luzonite-type In0.25Ga0.75As
functional: GFN1-xTB (tight binding)
volume: 24.3 Å³/atom